- B11 TiAg (space group P4/nmm), (100) surface, 5.7 Å film: r²SCAN density of states within about 0.2 eV of the Fermi level 0.990 states/eV per atom
- trigonal Al<sub>4</sub>N<sub>3</sub>P (space group P3m1): DFT-LDA density of states within about 0.2 eV of the Fermi level 0.074 states/eV per atom
- (10-10) rhombohedral TaVC<sub>2</sub> surface (space group R-3m), thickness t = 3.5 Å: r²SCAN density of states within about 0.2 eV of the Fermi level 0.533 states/eV per atom
- (110) tetragonal LaNiSi surface (space group I4<sub>1</sub>md), thickness t = 4.4 Å: r²SCAN density of states within about 0.2 eV of the Fermi level 0.794 states/eV per atom
- CdI2-type iron(II) bromide, free-standing 2D crystal, 2 monolayers: rev-vdW-DF2 density of states within about 0.2 eV of the Fermi level 0.955 states/eV per atom, spin polarisation near the Fermi level -100 %, largest spin moment on one atom 3.452 μB
- (0001) C40 vanadium disilicide surface (space group P6<sub>4</sub>22), thickness t = 10.6 Å: r²SCAN density of states within about 0.2 eV of the Fermi level 0.411 states/eV per atom, spin polarisation near the Fermi level -6.89 %, largest spin moment on one atom 1.457 μB
- CuSnO2 (space group P4mm), sheet, 2 layers: DFT-LDA (remark: doubtful) density of states within about 0.2 eV of the Fermi level 0.264 states/eV per atom
- (001) orthorhombic CoFe surface (space group Imma), thickness t = 8.1 Å: GGA-PBE density of states within about 0.2 eV of the Fermi level 0.794 states/eV per atom, spin polarisation near the Fermi level -63.12 %, largest spin moment on one atom 2.899 μB